With hybrid DFT (HSE06), we obtain for Ru$_4$Ge$_3$Sn (No. 146) (remark: doubtful: the step to a band edge, which was taken from another method's bands, may not hold here) a calculated smallest direct gap of 0.458 eV.